Crystal, System, Functional, Remark, Shortest bond length between an Al atom of the adsorbate and an Cu atom of the surface [Å]
AlH3(NEtMe2) adsorbed on bare Cu(111), "coverage 1.14 per nm², intact", rev-vdW-DF2, "at best metastable, as a reacted form is lower in r2SCAN+rVV10", 2.51